Simulation summary

DD-PBE0 on HSE06 geometries run on 4H-SiC, B_C defect, 4H polytype, charge 0, spin 1/2, on the quasi-cubic site of C, about C1 symmetry, nucleus: B with 4 Si at 1.92 to 1.99 Å, part of the defect and with the most spin finished: ¹¹B isotropic HFCC = 7.54 MHz, ¹¹B anisotropic hyperfine constant b (A∥ = a + 2b) = 21.5 MHz, e²qQ/h for ¹¹B = 1.87 MHz, spin density integrated over the atom's Voronoi cell = 0.300 electrons
HSE06 on r2SCAN+rVV10 geometries run on wurtzite-type GaN with gadolinium substituted on 8.33% of the cation sites, (0001) film, εxx = εyy = +2%, single SQS cell (Ga44Gd4N48) (remark: this method missed its lab check; 4f levels left out) finished: calculated band-gap energy (counting any defect levels) = 2.88 eV
optB88-vdW//r2SCAN+rVV10 run on W(110) (clean surface), thiophene adsorbed, A = 1.13 nm² per cell (remark: not checked against measurements) finished: molecular adsorption energy (negative if bound) = -2.54 eV
ωB97M-V//ωB97X-D3(BJ) run on gaseous CuH(acac)⁻, anion of: (acetylacetonato)hydridocopper finished: multiplicity of the electronic ground state = 1
hybrid DFT (HSE06) run on diamond cubic Si (Fd-3m), Ta on Si's site, charge 0, spin 1/2, about D2d symmetry, nucleus: Si with 4 Si at 2.36 Å, 8.04 Å from the atom with the most spin, mean of 8 alike (remark: the isotropic part lacks core polarization) finished: ²⁹Si isotropic hf coupling (Axx + Ayy + Azz)/3 = -1.26 MHz, anisotropic part b of the silicon-29 hyperfine interaction (where A∥ = a + 2b) = -0.05 MHz
HSE06-D3(BJ) on r2SCAN+rVV10 geometries run on one HCl molecule on free-standing pristine hexagonal bilayer SiO2, in its physisorption well finished: calculated Γ–Γ electronic gap with 84 membrane atoms per supercell = 6.83 eV
rev-vdW-DF2 run on N atom transfer from adsorbed CCN to the Si-terminated Mo3Si(110) surface, leaving C2* (remark: not checked against measurements) finished: reaction energy relative to isolated adsorbed species, without coadsorbate interactions = -0.08 eV
ωB97M(2) with measured sublimation enthalpies run on reaction RuOF4(g) + SiH(CH3)3(g) → Ru(s) + SiF4(g) + CO(g) + 2 H2(g) + 2 CH3(g) (remark: the same calculation in ωB97M-V missed its lab check) finished: ΔH_298K for the reaction = -4.68 eV
r2SCAN+rVV10//rev-vdW-DF2 run on reaction Ir(C2H4)2(acac)(g) + 3/2 HCHO(g) → Ir(s) + 7/2 C2H4(g) + 7/2 CO(g) + 2 H2(g), acac: acetylacetonate (remark: this method missed its lab check, putting depositions too far uphill) finished: ΔE_elec of reaction = 4.36 eV, free energy change of the reaction at 200 °C, 1 bar of each gas = -0.97 eV, free energy change of the reaction at 300 °C, 1 bar of each gas = -1.93 eV, free energy change of the reaction at 400 °C, 1 bar of each gas = -2.88 eV
scalar-relativistic r2SCAN run on pair of neutral Li and Sc atoms in vacuum, most stable electronic state found, E = 0 for the dissociated atoms (remark: not checked against measurements) finished: E_int at R = 2.2 Å = -0.313 eV, E_int at R = 2.4 Å = -0.527 eV
LAK on r2SCAN geometries run on amorphous In-Zn oxide (In:Zn = 1:1), H atom (of a hydroxyl; nearest O at 0.972 and 2.39 Å; its O has Zn at 2.04 Å (which has 4 O), Zn at 2.12 Å (4 O), Zn at 2.21 Å (5 O)) at interstitial H (charge -1; as a hydroxyl; nearest metals Zn at 2.4 Å, Zn at 2.6 Å, Zn at 2.7 Å, Zn at 2.7 Å and Zn at 2.9 Å) (remark: such values missed their lab check, which had only other elements; a learned potential made the glass; it may ionize in a larger cell; metals trap two of the electrons, and in HSE06 such forms are almost never as stable as charge +1; includes a lasting rearrangement of the glass) finished: ²H quadrupole coupling constant C_Q = 0.285 MHz, EFG asymmetry parameter η = 0.06
rev-vdW-DF2 run on RhCl(CO)2 on Cl-precovered Rh(111) (6.0 Cl/nm²), in-plane cell area 1.01 nm² (remark: this method missed its lab check on clean surfaces; an adsorbed state may be short-lived) finished: adsorption energy, with more negative values meaning stronger binding = -2.32 eV, ΔE_ads relative to the clean surface (positive = weaker adsorption) = 1.26 eV
DFT (r2SCAN) run on amorphous oxide with a metal composition of In:Ga:Zn = 2:1:1, O atom (bonded to 1 Ga and 3 Zn; 3.92 Å from the defect) at interstitial H (charge +1; as a hydroxyl; nearest metals Zn at 2.3 Å, Zn at 2.3 Å, In at 2.6 Å, Ga at 2.8 Å and In at 3.0 Å) (remark: such values missed their lab check; a learned potential made the glass) finished: ¹⁷O NMR quadrupolar coupling parameter C_Q = -2.70 MHz, EFG asymmetry parameter η = 0.28
ωB97M-V/SMD//B3LYP-D4 run on 3rd TS for Si-O cleavage with HF2⁻(aq) as the etching species and the SiF3-OSi(OH)2F cluster standing in for SiO2, 3 further explicit waters, etchant at 1 mol/L, associative path; at this point: H transfer finished: Wiberg bond order (WBO) of the silicon–oxygen bond to the leaving group = 0.40, IAO charge on the central Si atom = 2.00 e, IAO charge on the leaving O = -0.92 e
r2SCAN molecular dynamics run on TiN (100) (bare starting surface, added oxygen coverage 1.4 nm⁻²), recoil ejection of O from the surface, topmost O, bonded to 1 surface Ti atom, initial velocity along the outward normal, 0.71 nm² supercell, T = 0 K (remark: not checked against measurements; from the kinematics of one elastic head-on hit from behind, so not a sputtering threshold) finished: minimum He projectile energy E_min for the threshold recoil = 12.7 eV, minimum Ne projectile energy E_min for the threshold recoil = 8.24 eV, minimum Ar projectile energy E_min for the threshold recoil = 9.95 eV, minimum Kr projectile energy E_min for the threshold recoil = 15.1 eV, minimum Xe projectile energy E_min for the threshold recoil = 21.0 eV, threshold incident electron energy Eth for knock-on ejection = 56.2 keV
PBE0-D3(BJ) run on gas-phase reaction ZnH(OiPr) → ZnH2 + Me2CO (remark: not checked against measurements) finished: one-step enthalpic barrier at 298 K = 126.1 kJ mol⁻¹, one-step entropy change on activation at 298 K and 1 bar = -5 J/(mol K)
ωB97M-V//r2SCAN+rVV10 run on amorphous HfF4, ligand transfer F* + BCl3 → Cl* + BFCl2, which hands Cl to a top Hf atom (originally bonded to 6 F), 1.39 nm² cell (remark: r2SCAN+rVV10 missed its lab check on barriers; a ligand has nearly transferred in the adsorbed state; a lower path may exist; much of the barrier may be the way back from a partly reacted state; one site of one small amorphous model) finished: barrier height measured from the adsorbed state = 0.15 eV
optB88-vdW//rev-vdW-DF2 run on reaction Ni(CH2CHCH)(Cp)* → Ni(Cp)* + CH2CHCH* on Ni(111) (remark: the same calculation in rev-vdW-DF2 missed its lab check) finished: Ea from the adsorbed reactant = 0.19 eV
DFT-LDA run on perovskite polymorph of CaHfO3, film orientation: (001), biaxial strain: -3%, SG: P21/m, axes: pseudocubic, a ≤ b (remark: the same calculation in PBEsol on the r2SCAN+rVV10 structure missed its lab check) finished: optical dielectric constant along the a axis = 4.52, ε^∞_bb = 4.42, cc component of the high-frequency dielectric tensor ε∞ = 4.57
DD-PBE0 on HSE06 geometries run on β-Si3N4, V_N–Mg_Si complex, charge 0, spin 1/2, on the N site with 3 Si at a mean 1.73 Å, about Cs symmetry, nucleus: Si with 4 N at 1.72 to 1.76 Å, 4.75 Å from the atom with the most spin, mean of 2 alike (remark: this charge is never the stable one) finished: spin density integrated over the atom's Voronoi cell = 0.003 electrons
r2SCAN+rVV10 run on O-covered Mo(110) (0.50 ML, threefold sites, 2×1), C atom (in C5H7O2; bonded to 3 H and C; one of 2 alike) of reacted acetylacetone (enol) (split into C5H7O2 (on Mo) and H (on Mo)), surface concentration Γ = 0.89 nm⁻² (remark: other products may be lower) finished: shortest C-H bond distance = 1.09 Å, distance from C to its farthest bonded H neighbor = 1.10 Å, C–C bond length = 1.48 Å, height above the topmost non-hydrogen atom of the adsorbate-free surface = 2.5 Å
r2SCAN+rVV10 run on NH2 adsorbed on bare Pd(111), coverage 0.95 per nm², intact finished: shortest bond length between an N atom of the adsorbate and an Pd atom of the surface = 2.04 Å, largest N-H bond length change, adsorbed minus free molecule = -0.010 Å
hybrid DFT (HSE06) run on wurtzite AlN (P63mc), Ge_N defect, charge +2, spin 3/2, about C3v symmetry, nucleus: Al with 3 N at 1.84 Å and 1 Ge at 2.40 Å, 2.4 Å from the atom with the most spin, mean of 3 alike (remark: the isotropic part lacks core polarization) finished: smallest-magnitude principal component of A(²⁷Al) = 7.44 MHz, intermediate-magnitude principal value of the ²⁷Al hyperfine tensor = 7.57 MHz, largest-magnitude principal value of the ²⁷Al hyperfine tensor = 27.7 MHz
RPBE//r2SCAN+rVV10 run on fluorinated wurtzite ZnO(10-10) with 11.9 F/nm², reaction Zn(dmae)2* → Zn vacancy + Zn(dmae)2(g) (dmae = 2-dimethylaminoethoxide) at a top Zn atom (originally bonded to 4 F and 1 O), surface area of 1.34 nm² per cell (remark: not checked against measurements; the surface is metastable, as it has a lower form) finished: E_des of the etch product = 1.11 eV